First-principles data

r²SCAN+U gives the (110) surface of CaCoSi2O6 (C2/c) (ending in O over Co, O and Si) a surface energy per unit area of 0.97 J/m². r²SCAN gives the (10-11) face of LiFe<sub>6</sub>Ge<sub>4</sub> (lithium iron germanide) (R-3m) (terminated by half a plane of Li over FeGe) a surface energy per unit area of 1.32 J/m². r²SCAN predicts that the (100) face of Ni<sub>2</sub>SnP (nickel tin phosphide) (Pnma) (terminated by Sn over Ni) has a surface energy per unit area of 0.97 J/m². r²SCAN predicts that the (11-20) surface of Ba3MgIr2O9 (P63/mmc) (ending in 3 O over Ba3MgIr2O3) has a surface energy per unit area of 0.93 J/m². r²SCAN predicts that the (110) surface of Ba2Sn3O8 (C2/m) (ending in O over O and Ba) has a surface energy per unit area of 0.86 J/m². r²SCAN gives the (10-110) surface of Zr5C3N2 (R-3m) (ending in Zr5C3N2 over Zr5C3N2) a surface energy per unit area of 1.63 J/m². r²SCAN predicts that the (11-20) surface of Sr3MgIrO6 (R-3c) (ending in 2 Sr over 2 O) has a surface energy per unit area of 1.05 J/m². r²SCAN predicts that the (001) surface of CaCu2O3 (Pmmn) (ending in Ca over O) (remark: The ionisation energy lies outside the usual range, so it may be wrong) has a surface energy per unit area of 0.90 J/m². r²SCAN predicts that the (010) face of Co<sub>3</sub>C (cobalt carbide) (Pnma) (terminated by Co over CoC) has a surface energy per unit area of 2.41 J/m². r²SCAN gives the (100) face of Y-Al compound YAl<sub>2</sub> (Fd-3m) (terminated by half a plane of Y over 2 Al) a surface energy per unit area of 1.47 J/m². r²SCAN predicts that the (101) surface of YWC2 (Pnma) (ending in Y over C and Y) has a surface energy per unit area of 1.90 J/m². r²SCAN predicts that the (10-10) face of Nd-Au-Sn compound NdAuSn (P6<sub>3</sub>mc) (terminated by half a plane of Nd over AuSn) has a surface energy per unit area of 1.30 J/m². r²SCAN gives the (010) face of HfZr<sub>5</sub>N<sub>5</sub> (hafnium zirconium nitride) (C2/m) (terminated by HfZr<sub>5</sub>N<sub>5</sub> over HfZr<sub>5</sub>N<sub>5</sub>) a surface energy per unit area of 1.65 J/m². r²SCAN gives the (111) face of B2 IrGa (terminated by half a plane of Ga over Ir) a surface energy per unit area of 1.63 J/m². r²SCAN predicts that the (100) face of Ta<sub>3</sub>Cr<sub>3</sub>C (tantalum chromium carbide) (Fd-3m) (terminated by half a plane of Cr<sub>2</sub>C<sub>2</sub> over 2 Cr) has a surface energy per unit area of 3.73 J/m². r²SCAN predicts that the (100) face of TcP<sub>3</sub> (technetium phosphide) (Pnma) (terminated by P over Tc) has a surface energy per unit area of 1.71 J/m². r²SCAN+rVV10 gives the (10-1) face of BiAlS<sub>3</sub> (bismuth aluminum sulfide) (P2<sub>1</sub>/c) (terminated by S over S and S) a surface energy per unit area of 0.35 J/m². r²SCAN predicts that the (010) surface of SrSiN2 (P21/c) (ending in Sr over N) has a surface energy per unit area of 1.65 J/m². r²SCAN gives the (10-10) surface of AlB2-type VB2 (P6/mmm) (ending in half a plane of V over B) a surface energy per unit area of 3.28 J/m². r²SCAN gives the (0001) surface of KPt2S3 (R-3m) (ending in K over 3 S) a surface energy per unit area of 0.18 J/m². r²SCAN predicts that the (112) surface of Fe2MnAl (I4mm) (ending in Fe2MnAl over Fe2MnAl) has a surface energy per unit area of 1.90 J/m². r²SCAN gives the (001) surface of LaMn2Si2B (P4/mmm) (ending in half a plane of La over Si) a surface energy per unit area of 1.41 J/m². r²SCAN gives the (0001) face of ZrCu<sub>2</sub>P<sub>2</sub> (zirconium copper phosphide) (P-3m1) (terminated by Cu over P) a surface energy per unit area of 0.72 J/m². r²SCAN predicts that the (10-10) face of LaNb<sub>7</sub>O<sub>19</sub> (lanthanum niobium oxide) (P321) (terminated by 2 O over O and 3 O) has a surface energy per unit area of 1.09 J/m².